Computed values

clean Ru(0001), surface Ru atom (bonded to 9 Ru, and to C of the adsorbate; level with the adsorbate-free surface's top heavy atom) beside intact adsorbed CF3COOH, surface concentration Γ = 0.99 nm⁻² by r2SCAN on r2SCAN+rVV10 geometries -> Bader effective charge of ruthenium in the ground state 0.08 e, Bader charge on Ru in the core-hole state, including the charge of the hole -0.24 e